First-principles data

With r²SCAN, we obtain for Ga for Ge in plane 1 (site 4, with 3 Ti, 2 Ge and 1 Si as neighbours) at a contact of amorphous Ti0.50(Si,Ge)0.50 on Si0.5Ge0.5, sample 9 a volume added by the dopant of -2.62 Å³, an energy left once the dopant is taken out of 0.0014 eV and a volume change left once the dopant is taken out, in size of 0.10 Å³.

Calculations on Sn substituting for Ge in plane 3 of the Si0.5Ge0.5/amorphous Ni0.50(Si,Ge)0.50 interface (site 4, coordinated by 4 Si, sample 2) with r²SCAN yield a volume added by the dopant of 6.22 Å³, an energy left once the dopant is taken out of -0.0031 eV and a volume change left once the dopant is taken out, in size of 0.30 Å³.

With r²SCAN, we obtain for B for Si in plane 3 (site 1, with 4 Si as neighbours) at a contact of amorphous Ti0.50Si0.50 on Si, wide sample 1 a volume added by the dopant of -10.0 Å³, an energy left once the dopant is taken out of 0.00035 eV and a volume change left once the dopant is taken out, in size of 0.39 Å³.

With r²SCAN, we obtain for a-Ti0.62(Si,Ge)0.38/Si0.5Ge0.5 contact sample 4 with B incorporated on Ge site 4 (layer 1, neighbouring atoms: 5 Ti, 1 Ge, 1 Si) a volume added by the dopant of -8.67 Å³, an energy left once the dopant is taken out of 6e-05 eV and a volume change left once the dopant is taken out, in size of 0.034 Å³.